r2SCAN predicts that Na2 P2 Si1(110) [Ibam, no. 72] has a surface energy σ of 0.45 J/m².

HSE06 with spin-orbit coupling predicts that Na2 Pb2 S3 [C2/m, no. 12] has an offset of the lowest direct bandgap above the fundamental bandgap (HSE06 hybrid functional with spin–orbit interaction) of 0.15 eV.

r2SCAN predicts that the (213) surface of Si2BSb [I-42d] has a surface energy σ of 1.22 J/m².

r2SCAN predicts that Cu7 Ge1 [P2$_1$/m, no. 11] has a volumetric mass density of 9.04 g cm⁻³, an E$_{compound}$ − E$_{competing}$ phases of 11 meV/atom, an E$_{coh}$ of 3.88 eV/atom and a Fermi-level density of states of 0.29 per eV per atom.

r2SCAN predicts that Al1 Ga12 Y4(111) [Im-3m, no. 229] has a r2SCAN energy change on adsorption of NH$_3$ without dissociation of -1.16 eV.

the study of adsorption in HSE06+D4 (starting from r2SCAN's structures) predicts that the (110) surface of Zr3Si [P42/n] has an E$_{ads}$(H) from HSE06+D4 of -1.25 eV, an E$_{ads}$(N) from HSE06+D4 of -3.15 eV and a HSE06-D4 adsorption energy of H relative to that of N of 1.91 eV.

r2SCAN predicts that Ca2YNbO6 [P21/c] has a shear modulus G of 81 GPa and a Young modulus of 206 GPa.

a learned potential, on slabs that it relaxed and DFT didn't predicts that C2 Lu2 Re1 [Pnma, no. 62] has a mean surface energy γ of the equilibrium morphology (slabs relaxed by ML force field, not by DFT) of 2.117 J/m², a percentage area of the dominant form in the equilibrium habit, from slabs optimised with a machine-learned interatomic potential and not DFT of 32 %, an equilibrium morphology flatness from MLFF-optimised slabs without DFT re-optimisation of 1.07, an elongation of the Wulff polyhedron based on surface slabs relaxed by a machine-learned force field instead of DFT of 1.07 and a sphericity of the equilibrium crystal shape from slabs relaxed with a machine-learning potential rather than DFT of 0.92.

r2SCAN gives Al2 Cr3 Mn1 [P4mm, no. 99] (non-spin-polarized) a formation energy per atom of 0.02 eV/atom.

DD-r2SCANH with spin-orbit coupling gives Ag2 Se3 Si1 [Cmc2$_1$, no. 36] a calculated band gap E$_g$ of 1.69 eV.

r2SCAN predicts that a neutral vacancy on the oxygen sublattice in Ca1 Cu3 Mn3 O12 Ru1 [R-3, no. 148] (O-rich conditions) has a ΔE$_f$ of 2.91 eV.

r2SCAN gives an isolated Al solute atom in diniobium carbide [P-3m1, no. 164] a solution energy of Al of 1.06 eV, an Al dissolution enthalpy under solute-saturated conditions of 1.73 eV and a misfit volume of Al of -2.4 Å³.